Computed values

r²SCAN predicts that monoclinic SrCuNiF₆ (C2) has a calculated largest gap near EF of 1.999 eV and a calculated HOMO-LUMO gap of 1.167 eV.